Simulation summary

Task: estimate the PBE+D3(BJ) result for monoclinic ordered SnS1.25Se0.75 (Cm) (-1.5% uniaxial strain along [010]).
Answer: electron effective mass m* 0.34 m₀

Task: estimate the GGA-PBEsol result for Ba2YNbO6 (Fm-3m).
Answer: softest optical mode frequency at q = 0 (negative if unstable) -90.23 cm^-1

Q: What does GGA-PBE give for monoclinic Hg2MnTe3 (Cm) (+1.5% shear strain between [010] and [001])?
A: The net spin moment is 0.0 μB/atom.

Task: estimate the MS2 result for a two-dimensional structure of WS2.
Answer: average in-plane Young's modulus of the sheet 150.6 N/m

Task: estimate the GGA-PBE result for rhombohedral MgLi2Si2O6 (R-3) (at 12 GPa).
Answer: electron effective mass m* 0.53 m₀

Task: estimate the GGA-PBEsol result for tetragonal Ta2LaNaO6 (P4/mmm) (+2% biaxial strain in the (110) plane, other dimensions held).
Answer: N(E) within ~0.2 eV of EF 0.288 states/eV per atom, E(ε) − E(0) 13.66 meV/atom and average in-plane normal stress (+ tensile, − compressive) 8.518 GPa

Task: estimate the GGA-PBE result for tetragonal NbBa2ScO6 (P4/mmm).
Answer: electron effective mass m* 0.46 m₀

Q: What does MACE-MPA-0 (machine-learned potential) give for Pd3Pt3Si2 (Pmmm)?
A: The atomic volume is 15 Å³/atom.